compound & symmetry & system & method & remark & separation of the zirconium–nitrogen neighbours most extended by the load at 36% applied tensile strain [Å] \\
\hline
cubic zirconium nitride & Fm-3m, no. 225 & uniaxial deformation normal to the (110) planes, Poisson effect suppressed & DFT (r2SCAN) & past the first instability in r2SCAN & 2.737 \\